| crystal | space group | system | theory | remark | result | lab value |
|---|---|---|---|---|---|---|
| NiO$_4$W | P2/c | - | r²SCAN+U | - | formation energy per atom -1.94 eV per atom | formation enthalpy = -1128.8 kJ/mol (monoclinic, 298 K) |
| N$_2$V$_3$ | R$\bar{3}$c | (11$\bar{2}$3) facet | r²SCAN | on (11−23), next to V | E$_a$(H$_2$* dissociation, r2SCAN) 0.05 eV; r2SCAN dissociative adsorption energy of H$_2$ (adjacent fragments) -1.28 eV; transition-state (TS) energy for H$_2$ splitting at the r2SCAN level -0.50 eV | - |